[r²SCAN] Cu6Au [R-3m, rhombohedral]: copper 3d density of states at the Fermi energy per eV per copper atom = 0.10, gold 5d density of states at the Fermi energy per eV per gold atom = 0.088
[r²SCAN] TiCuSn2 [P4/nmm]: worst-axis ρ0λ = 19.1 ×10⁻¹⁶ Ω m²